Relaxed structures from a DFT study of these cases:
- solid Mg(C5Me5)(C2H12B2N)(thf) (C2H12B2N has SMILES [BH3-][N+]([BH3-])(C)C); molecular crystal
- gaseous Mg(C5Me5)(C2H12B2N)(thf) (C2H12B2N has SMILES [BH3-][N+]([BH3-])(C)C)

They can include metastable forms, forms that only their symmetry keeps from distorting, and reference structures, such as a clean host or a free molecule. Many lattices were held, and may come from another functional.

The crystal (MgB2C16H35NO), relaxed in rev-vdW-DF2 with the lattice free:
{"group": "P2_1/c", "cell": {"a": 10.777, "b": 14.96, "c": 14.627, "beta": 127.68}, "sites": [["B", "4e", 0.3183, 0.5961, 0.1504], ["B", "4e", 0.4847, 0.0752, 0.1269], ["C", "4e", 0.0076, 0.5545, 0.8635], ["C", "4e", 0.0152, 0.5712, 0.3718], ["C", "4e", 0.0169, 0.1718, 0.2886], ["C", "4e", 0.0294, 0.1424, 0.6032], ["C", "4e", 0.0299, 0.7041, 0.6087], ["C", "4e", 0.0682, 0.6402, 0.3279], ["C", "4e", 0.0755, 0.7398, 0.2101], ["C", "4e", 0.182, 0.1472, 0.3892], ["C", "4e", 0.1935, 0.1695, 0.7119], ["C", "4e", 0.2139, 0.6876, 0.3976], ["C", "4e", 0.2155, 0.1122, 0.8067], ["C", "4e", 0.2173, 0.7497, 0.3245], ["C", "4e", 0.3381, 0.6764, 0.5254], ["C", "4e", 0.3433, 0.6838, 0.8598], ["C", "4e", 0.4052, 0.151, 0.236], ["C", "4e", 0.4522, 0.5075, 0.7623], ["H", "4e", 0.0282, 0.1335, 0.528], ["H", "4e", 0.029, 0.6321, 0.6254], ["H", "4e", 0.0299, 0.1019, 0.0849], ["H", "4e", 0.0412, 0.0007, 0.4242], ["H", "4e", 0.0582, 0.6935, 0.9188], ["H", "4e", 0.0794, 0.0289, 0.1986], ["H", "4e", 0.0885, 0.221, 0.9694], ["H", "4e", 0.0997, 0.5636, 0.853], ["H", "4e", 0.1112, 0.7119, 0.587], ["H", "4e", 0.1117, 0.5262, 0.4356], ["H", "4e", 0.1558, 0.1413, 0.8397], ["H", "4e", 0.1971, 0.1383, 0.4705], ["H", "4e", 0.1993, 0.2411, 0.7308], ["H", "4e", 0.2204, 0.0847, 0.3737], ["H", "4e", 0.2391, 0.5324, 0.1419], ["H", "4e", 0.2669, 0.1996, 0.407], ["H", "4e", 0.2787, 0.6659, 0.1716], ["H", "4e", 0.282, 0.1399, 0.1612], ["H", "4e", 0.2849, 0.1538, 0.7022], ["H", "4e", 0.3027, 0.6053, 0.0614], ["H", "4e", 0.3115, 0.6155, 0.8683], ["H", "4e", 0.3138, 0.7171, 0.5759], ["H", "4e", 0.3273, 0.5195, 0.6909], ["H", "4e", 0.3372, 0.0964, 0.8792], ["H", "4e", 0.3489, 0.6062, 0.5521], ["H", "4e", 0.3518, 0.055, 0.0452], ["H", "4e", 0.3664, 0.6799, 0.796], ["H", "4e", 0.4161, 0.1534, 0.3159], ["H", "4e", 0.4247, 0.5179, 0.3625], ["H", "4e", 0.4455, 0.2147, 0.2252], ["H", "4e", 0.4539, 0.6977, 0.5519], ["H", "4e", 0.4549, 0.7007, 0.9439], ["H", "4e", 0.4701, 0.5048, 0.8449], ["H", "4e", 0.4778, 0.0626, 0.7345], ["H", "4e", 0.481, 0.6495, 0.3872], ["Mg", "4e", 0.2269, 0.5999, 0.2712], ["N", "4e", 0.496, 0.5778, 0.2564], ["O", "4e", 0.137, 0.0286, 0.7482]]}

A free molecule (2 B, 16 C, 35 H, 1 Mg, 1 N and 1 O atoms), relaxed in rev-vdW-DF2:
56
pbc="F F F"
H 2.187 2.245 3.318
H 1.972 2.691 1.619
H 2.922 1.252 2.05
H 2.779 -0.939 2.494
H 1.902 -1.47 3.94
H 1.679 -2.327 2.402
H -1.851 3.053 1.248
H -0.126 3.483 1.266
H -1.053 3.468 2.774
H -2.19 -2.311 2.12
H -1.5 -2.304 3.754
H -0.548 -2.931 2.396
H -3.426 0.541 3.045
H -3.379 -0.417 1.553
H -3.29 1.352 1.474
H 0.165 3.575 -1.307
H -1.07 2.288 -1.528
H 2.672 0.876 -0.9
H 2.564 2.67 -0.904
H 0.536 3.229 -3.652
H -0.07 1.559 -3.589
H 2.751 2.393 -3.28
H 2.085 0.745 -3.227
H 0.55 -2.728 -3.598
H 0.21 -0.977 -3.446
H -1.117 -2.099 -3.878
H -1.978 -3.638 -2.209
H -1.279 -3.637 -0.559
H -0.311 -4.267 -1.929
H -1.795 -1.257 -0.187
H -2.613 -1.158 -2.017
H 1.249 -0.837 -1.176
H 1.683 -2.78 -1.295
H -1.087 0.045 -1.569
H 0.514 -2.129 0.201
O 0.756 1.648 -0.799
C 2.02 1.831 2.307
C 1.811 -1.327 2.847
C -0.912 2.938 1.814
C -1.26 -2.142 2.687
C -2.956 0.472 2.046
C -0.009 2.54 -1.651
C 2.118 1.737 -1.294
C 0.543 2.303 -3.061
C 1.979 1.761 -2.819
C -0.197 -1.984 -3.284
C -1.053 -3.513 -1.625
C 0.774 0.997 2.244
C 0.679 -0.406 2.501
C -0.549 1.497 2.022
C -0.702 -0.773 2.44
C -1.461 0.402 2.142
N -0.502 -2.15 -1.842
B -1.582 -1.072 -1.382
B 0.826 -1.981 -0.977
Mg -0.061 -0.038 0.279
